Computed values

According to DFT-PBEsol, Sr2CaIn2As4 (space group No. 12) (remark: doubtful: the cell and its end members may not have kept one structure) has an alloy formation enthalpy from the C2/m parent compounds Sr3In2As4 and Ca3In2As4 of -6.941 meV atom⁻¹.